First-principles data

Q: What does derived from the RPA on the spins' coupling (on r2SCAN+U's orbitals) give for Lu1 Mo1 O4 in C2/c?
A: The RPA stabilisation of the most favourable antiparallel state with respect to the ferromagnet is 4 meV per magnetic atom.

Q: What does derived from the RPA on the spins' coupling (on r2SCAN+U's orbitals) give for Cu1 F6 Hf1 in C2/m (remark: too small to rank the orders)?
A: The RPA stabilisation of the most favourable antiparallel state with respect to the ferromagnet is -1.3 meV per magnetic atom.

Task: estimate the derived from the RPA on the spins' coupling (on r2SCAN+U's orbitals) result for F6 Mo1 Tl2 in P$\bar{3}$m1 (remark: too small to rank the orders).
Answer: RPA stabilisation of the most favourable antiparallel state with respect to the ferromagnet 0.3 meV per magnetic atom

Q: What does derived from the RPA on the spins' coupling (on r2SCAN+U's orbitals) give for Na1 O4 V2 in C2/c (remark: too small to rank the orders)?
A: The RPA stabilisation of the most favourable antiparallel state with respect to the ferromagnet is 0.2 meV per magnetic atom.

Task: estimate the derived from the RPA on the spins' coupling (on r2SCAN+U's orbitals) result for Fe1 H4 K1 O14 P4 in P$\bar{1}$ (remark: too small to rank the orders).
Answer: RPA stabilisation of the most favourable antiparallel state with respect to the ferromagnet 1.2 meV per magnetic atom

Q: What does derived from the RPA on the spins' coupling (on r2SCAN+U's orbitals) give for F6 Li2 V1 in P4$_{2}$/mnm (remark: too small to rank the orders)?
A: The RPA stabilisation of the most favourable antiparallel state with respect to the ferromagnet is 0.0 meV per magnetic atom.